Simulation summary

Within transition-state theory on r2SCAN+rVV10 (no better than guessing on published processes), the initial uptake of MoCl5 with no inhibitor on Ru(0001), with a full layer of H in fcc hollows versus amorphous SiO2 with 4.1 OH per nm² (under 10 Pa of precursor) (remark: this method missed its lab check on sticking probabilities; first steps on ideal surfaces, not a film's selectivity; one patch of a glass that a learned potential made; the limits are for a further step that takes 1 s or no time; the slab has a lower form; this approach missed its lab check on selectivity; uptake on SiO2 may be too low) is found to have a lower limit of log10 of the uptake rate on H-covered Ru over that on SiO2 (250 °C) of -5.8, a lower limit of log10 of the uptake rate on H-covered Ru over that on SiO2 (400 °C) of -7.3, a lower limit of log10 of the uptake rate on H-covered Ru over that on SiO2 (550 °C) of -8.2, a upper limit of log10 of the uptake rate on H-covered Ru over that on SiO2 (250 °C) of -1.2, a upper limit of log10 of the uptake rate on H-covered Ru over that on SiO2 (400 °C) of -1.0 and a upper limit of log10 of the uptake rate on H-covered Ru over that on SiO2 (550 °C) of -0.9.